DFT results

HSE06 at r²SCAN's lattice run on w-AlN, C_{N}, charge +4, Cs symmetry finished: length of the defect's C-N bond = 1.281 Å
r²SCAN+rVV10 run on polar orthorhombic (Pca21) HfO2 with Y on 12.5% of the cation sites and compensating vacancies on 3.12% of the O sites, with the dopants clustered on neighbouring sites, stress-free, Hf28Y4O62 cell, uniform polarization reversal with the polar and spacer layers swapping roles finished: average anion displacement relative to the cations = 0.471 Å, anion effective charge Z_eff averaged over its displacement = -1.97 e
DD-PBE0 on HSE06 geometries run on HfZrO4 (Pc, monoclinic), (Ta_{Hf} + Al_{Hf}) complex, polar orthorhombic phase, Hf and Zr in alternate (001) planes, charge -1, spin 1/2, about C1 symmetry, nucleus: Al with 6 O at 1.89 to 2.12 Å, part of the defect, 3.75 Å from the atom with the most spin finished: aluminum-27 nuclear quadrupole coupling eQV_zz/h = 2.57 MHz, atomic spin population (Voronoi partitioning) = 0.000 electrons
DD-r²SCAN run on polar orthorhombic HfO2 (Pca2_1, orthorhombic), N_{O}, on the O site with 3 Hf neighbours at a mean 2.10 Å, net spin 1 μB at charge +4 and 0 μB at charge +3 (remark: it has rearranged away from the named sites; one charge is never the lowest (negative U); such values missed their lab check) finished: emission bandwidth at 0 K for electron capture by a center of charge +4 = 0.59 eV
RPBE on r²SCAN geometries run on TaN (P-6m2, hexagonal), iridium diffusion via vacancies, on Ta's site, paired with a vacancy of Ta (remark: not checked against measurements; activation energies built on it missed their lab check) finished: activation energy for migration within the (001) plane = 3.93 eV, upper-bound activation energy for migration in three dimensions = 4.55 eV, highest saddle-point energy for solute jumps, relative to the most stable solute–vacancy pair = 3.42 eV
RPBE//r²SCAN+rVV10 run on clean zincblende ZnS(110), etch step Br2(g) → Br (on 1 S) + Br (on 2 Zn) (Br2 breaking its Br-Br bond), 1.22 nm² cell (remark: not checked against measurements; a lower path may exist) finished: activation energy from the adsorbed state = 0.43 eV, energy of the transition state relative to the isolated reactants = 0.39 eV, Ea,rev = 0.03 eV
r2SCAN run on Ti2CN (I41/amd), interstitial F, most stable site, F takes a site of N and pushes that atom out, F next to 6 Ti and 2 C and 1 N, one N atom moved from its own site to a site of C, host C displaced off the lattice sites, F taken from HF with release of H2 (remark: not checked against measurements; the lowest interstitial has a host atom off its site, which may take a high barrier to reach; in the undisturbed crystal it would dissolve less, bind to vacancies much more strongly and perhaps move faster) finished: solution energy without ZPE correction = 3.90 eV, heat of solution with zero-point correction = 3.84 eV
HSE06 run on amorphous In-Ga-Zn-O (In:Ga:Zn = 1:3:6), interstitial H (charge 0; as H on metal; nearest metals Zn at 1.8 Å, Ga at 2.8 Å, Zn at 2.9 Å, Zn at 3.0 Å and Zn at 3.2 Å) (remark: not checked against measurements; a learned potential made the glass; the structure isn't a minimum in HSE06) finished: energy above the mean of the adjacent charge states, positive if this form is never stable, only the hydride counted at -1 = 2.17 eV
r²SCAN with half a core hole run on a-InZnO (In:Zn = 1:2), O atom (neighbours Zn at 1.95 Å (which has 4 O), Zn at 2.00 Å (4 O), In at 2.10 Å (5 O), Zn at 2.45 Å (3 O); 3.34 Å from the defect) at an O vacancy (charge 0; the missing O was bonded to 1 In and 2 Zn; nearest metals Zn at 1.6 Å, Zn at 1.6 Å, In at 1.9 Å, Zn at 3.3 Å and Zn at 3.4 Å), 1 eV broadening, energy scale calibrated to ZnO's measured peak (remark: not checked against measurements; a learned potential made the glass) finished: O K-edge XANES peak cross-section (only peak) = 1.27 Mb
r2SCAN run on Ru diffusion along the Σ5 (210)[001] symmetric tilt grain boundary in fcc Cu (remark: this method missed its lab check) finished: energy of substitutional Ru relative to the lowest-energy Ru configuration there = 0.00 eV, energy of the Ru–vacancy pair on the Cu lattice sites above the Ru ground-state configuration there = 0.41 eV, relative energy of the Ru interstitial or interstitialcy, referenced to the most stable Ru state there = 0.19 eV
RPBE//r²SCAN+rVV10 run on Si0.5Ge0.5(100)-(2×1), with one F on each dimer atom, etch step (*Ge)(*Si)(*SiF)GeF + HF(g) → (*Ge)(*Si)GeF2 + *SiHF (HF breaking the Ge-Si dimer bond), at the Ge that starts bonded to F at 1.75, Si at 2.40, Si at 2.47 and Ge at 2.44 Å, whose 2.47 Å bond breaks, 1.22 nm² cell (remark: not checked against measurements; one random arrangement of the alloy) finished: binding energy of the reactant to the surface (negative if bound) = -0.12 eV, ΔE (separated reactants → product) = -0.22 eV
r²SCAN+rVV10 run on SnO2 in non-crystalline form, reaction Sn-O + H2 → Sn-H + H-O of one molecule with one Sn-O bond, lowest found in a search over such bonds (remark: barely checked against measurements; a learned potential made the glass; probably about 0.2 eV too low, to judge by coupled cluster on molecules; the search is unsure in glasses with a metal; reducing the cations instead may be far more favourable; the attacked bond doesn't fully break; the H passes by way of another atom) finished: energy of the transition state with respect to the separated reactants (free molecule and glass) = 0.49 eV
r²SCAN+rVV10 on rescaled rev-vdW-DF2 geometries run on outward diffusion of O at the Ni/Si-terminated NiSi(010) surface, axes b < a < c, the most weakly bound atom of an adsorbed layer of 10.4 O atoms/nm² (6 per cell), with the others left on the surface, from its most stable site up to 2.15 Å deep to that on the surface (remark: not checked against measurements; a whole plane shifted sideways, so it may depend on the slab's size; metastable, as a structure with another adatom moved lies lower) finished: effective barrier for the overall process, ZPE not included = 1.23 eV
LDA on r²SCAN+rVV10 geometries run on wurtzite-type GaN(0001) capacitor with V-terminated VN(111) electrodes at zero bias, 8 cation planes thick, rock-salt VN strained to fit the film, single domain (remark: not checked against measurements; an interface reacted; carriers spilled into the film in r2SCAN+rVV10, so barriers and fields reflect a pinned band edge, not the interface) finished: out-of-plane electric field in the film (negative when opposite to the polarization) = 11.0 MV/cm
PBEsol on r²SCAN geometries run on sandwich of non-crystalline Al2O3 between molybdenum (110) slabs enriched in oxygen by 6.2 atoms per nm², interstitial O (1.1 Å outside the electrode's outer plane; nearest its centre are O at 0.0 Å, Al at 1.9 Å and Mo at 2.1 Å) in a stack (remark: atoms' shifts narrowly missed their lab check; one small model of the interface; the stack has a lower, rebuilt form) finished: initial-state Al 2p BE with the defect minus that without it, for one atom 1.9 Å from the defect center = 0.09 eV, defect-induced initial-state Mo 3d binding-energy shift for one atom 2.1 Å from the defect center (lower-valued of 2 site types at that distance) = 0.06 eV, initial-state ΔBE(Mo 3d) due to the defect (single atom, higher ΔBE of 2 site types 2.1 Å from defect center) = 0.14 eV, initial-state Mo 3d BE with the defect minus that without it, for one atom 2.2 Å from the defect center = 0.19 eV, initial-state O 1s BE with the defect minus that without it, for one atom 2.5 Å from the defect center = 0.10 eV, initial-state O 1s BE with the defect minus that without it, for one atom 2.6 Å from the defect center = -0.09 eV
HSE06 run on wurtzite ZnO (P63mc), Se on O's site, in its lowest form at each charge (remark: not checked against measurements) finished: formation enthalpy change of the defect in charge state +1 with -2% equibiaxial strain in the (001) plane, Fermi energy at the valence-band edge = 293 meV